First-principles data

[PBEsol] trigonal AuLiSn2 (space group P-3m1), uniaxial [0001] strain of -1.5%: volume = 22 Å³ per atom
[PBE+D3] hexagonal Be3La2P4 (space group P-6m2) (remark: doubtful; without LO-TO splitting): maximum zone-center phonon frequency (no LO-TO splitting) = 844 1/cm
[r2SCAN] orthorhombic Si2TiV (space group Pmm2): calculated density = 4.642 g/cm³, mean nearest-neighbour (NN) spacing = 2.581 Å, unit cell dimension a = 2.799 Å, b-axis length = 4.058 Å, length of lattice vector c = 4.882 Å, average distance from the V site to its 12 nearest neighbors = 2.691 Å
[PBE] orthorhombic HfO8PbSi2 (space group Pmmm): conduction-band effective mass = 0.24 m₀